[rev-vdW-DF2] BiCaRb2I in P4/nmm, no. 129: density ρ = 3.97 g/cm3, energy relative to the most stable decomposition products = 29 meV atom⁻¹
[r2SCAN+D3] MgN2H4 in Ibam, no. 72: density ρ = 1.34 g/cm3, energy relative to the most stable decomposition products = 41 meV atom⁻¹; vs experimental value: MgN2H4 (I41/acd): density = 1.39 g/cm³ (298 K)
[r2SCAN+rVV10] OsLuC in P4/mmm, no. 123: density ρ = 13.91 g/cm3, energy relative to the most stable decomposition products = 125 meV atom⁻¹, atomisation energy per atom = 7.30 eV/atom, electronic DOS g(EF) = 0.34 per eV per atom
[DFT (PBEsol)] Al16Pt7Li6 in Fm-3m, no. 225: density ρ = 6.77 g/cm3, electronic DOS g(EF) = 0.20 per eV per atom